First-principles data

Crystal; Symmetry; System; Functional; Remark; Lowest energy change on exchanging the positions of two dissimilar atoms [eV]
CoPaSn; F-43m; elements: metals; r2SCAN; another defect is cheaper; 4.15
Zr2N2Te; P-3m1; elements: metals; r2SCAN; another defect is cheaper; 9.93
CrGeS3SeTl; P2_1/m; -; r2SCAN; -; 1.03
ErCo3Si2; Imma; elements: metals; r2SCAN; -; 2.87